Within DFT-PBEsol, cesium lead bromide in R-3c, No. 167 ((0001)-plane biaxial strain: -3%) is found to have a computed band gap of 1.59 eV.